Calculated properties

At the transition-state theory on RPBE with r2SCAN+rVV10's prefactor level, an isolated In adatom at the B-type step (triangular microfacet) on Au(111) (remark: the same calculation in r2SCAN+rVV10 missed its lab check on barriers; the prefactor is assumed, and may be tenfold off) shows a rate per path of descending the step by exchange (25 °C) of 2e+08 s⁻¹, a rate per path of descending the step by exchange (100 °C) of 1.1e+09 s⁻¹, a rate per path of descending the step by exchange (250 °C) of 8.2e+09 s⁻¹ and a rate per path of descending the step by exchange (400 °C) of 2.5e+10 s⁻¹.
At the transition-state theory on PBEsol level, an isolated Au adatom at the B-type step (triangular microfacet) on Pd(111) (remark: the same calculation in r2SCAN+rVV10 missed its lab check on barriers; the program warned about an electronic state; the prefactor is assumed, and may be tenfold off) shows a rate per path of descending the step by exchange (25 °C) of 62000 s⁻¹, a rate per path of descending the step by exchange (100 °C) of 1.8e+06 s⁻¹, a rate per path of descending the step by exchange (250 °C) of 8.5e+07 s⁻¹ and a rate per path of descending the step by exchange (400 °C) of 7.2e+08 s⁻¹.